DFT results

## Re3N (P-6m2), r2SCAN-relaxed structure
LAK results
mean Fermi velocity: 6.85 ×10⁵ m/s

## Ca5Au4 (P21/c), r²SCAN geometry, c < a < b setting
r²SCAN+SOC results
mean Fermi velocity: 3.38 ×10⁵ m/s

## rutile NbO2, r2SCAN-relaxed structure
DFT (r2SCAN) results
remark: the lattice has imaginary phonons at 295 K in one or more functionals
mean Fermi velocity: 4.91 ×10⁵ m/s

## Ir3Sn7 (Im-3m), r2SCAN-relaxed structure
DFT (PBEsol) results
mean Fermi velocity: 3.73 ×10⁵ m/s